{"formula": "AlAgSeS", "sg": "P3m1", "xc": "r²SCAN", "wavenumber of the lowest-lying optical phonon at the Brillouin zone centre (negative if imaginary) [cm^-1]": 14.94}
{"formula": "TlPbTeCl", "sg": "R3m", "xc": "GGA-PBEsol", "directionally averaged hole effective mass (harmonic mean) [m_e]": 0.258, "Hill-averaged shear modulus G_H [GPa]": 10.43, "Hill-averaged Young's modulus [GPa]": 27.94, "second-order elastic constant C11 [GPa]": 42.51, "second-order elastic constant C12 [GPa]": 22.29}
{"formula": "Co2NiCu3Sn6", "sg": "No. 148", "case": "at 8 GPa", "xc": "r²SCAN", "volumetric strain [%]": -6.068}
{"formula": "Ti4W", "sg": "No. 87", "xc": "EAM (force field)", "remark": "without LO-TO splitting", "highest phonon wavenumber at q = 0 (without LO–TO splitting) [cm^-1]": 302}
{"formula": "Sc4Y3N7", "sg": "No. 71", "xc": "r²SCAN", "remark": "without LO-TO splitting", "highest phonon wavenumber at q = 0 (without LO–TO splitting) [cm^-1]": 643}
{"formula": "Mg2GaBiO6", "sg": "No. 146", "xc": "AM05", "m_e* [m_e]": 0.34}
{"formula": "Ca2P", "sg": "No. 58", "xc": "WC", "DOS near E_F (about ±0.2 eV) [states/eV per atom]": 0.953}
{"formula": "ordered In0.4Ga0.4Al0.2P", "sg": "No. 119", "xc": "GFN1-xTB (tight binding)", "remark": "without LO-TO splitting", "highest phonon wavenumber at q = 0 (without LO–TO splitting) [cm^-1]": 389}
{"formula": "Pd3MgO6", "sg": "No. 65", "xc": "PET-OMat-S (machine-learned potential)", "mean atomic volume [Å3/atom]": 11.3}
{"formula": "ZrZnSi", "sg": "No. 187", "xc": "GGA-PBEsol", "ρ(300 K) [μΩ-cm]": 20.5}
{"formula": "Cd5HgS4Se2", "sg": "No. 5", "xc": "HISS+SOC", "remark": "doubtful: it includes the strain energy of another functional's geometry", "energy relative to the composition-weighted average of Hg3S2Se and Cd3S2Se in their C2 forms [meV per atom]": 6.866}
{"formula": "YSbO2F2", "sg": "No. 115", "xc": "r²SCAN", "formation energy [eV atom⁻¹]": -2.91}